Computed values

Q: What does r2SCAN+rVV10 give for the 119Sn Mössbauer spectrum of SnBi (space group Imm2)?
A: The isomer shift against CaSnO3 or SnO2 (Sn) is 2.76 mm/s, the quadrupole splitting (Sn) is -0.04 mm/s, the field gradient Vzz (Sn) is 0.48 ×10²¹ V/m² and the field gradient's asymmetry (Sn) is 0.59.

Task: estimate the r2SCAN result for the 119Sn Mössbauer spectrum of CuNiPtSn (space group #216).
Answer: isomer shift against CaSnO3 or SnO2 (Sn) 1.21 mm/s and quadrupole splitting (Sn) 0.00 mm/s